DFT results

CuCl(110), top Cu atom (originally bonded to 3 Cl) carrying 1 Me2amd (the surface has 1 Cl fewer; Me2amd = N,N'-dimethylacetamidinate), cell area 1.60 nm² | r²SCAN+rVV10 (remark: the whole slab distorted, so it may not be the real surface) | Bader charge on Cu: 0.56 e | total ligand charge by Bader partitioning: -0.40 e | distance the Cu atom is displaced outwards: -0.02 Å | shortest Cu–surface bond length: 2.16 Å | number of bonds still linking the Cu atom to the surface: 1
CuCl2(001), top Cu atom (originally bonded to 4 Cl) carrying 1 NMe2 (the surface has 1 Cl fewer), 1.67 nm² cell | r²SCAN+rVV10 (remark: a lower magnetic state may exist) | Bader charge on Cu: 0.98 e | total ligand charge by Bader partitioning: -0.24 e | distance the Cu atom is displaced outwards: 0.43 Å | shortest Cu–surface bond length: 2.28 Å | number of bonds still linking the Cu atom to the surface: 3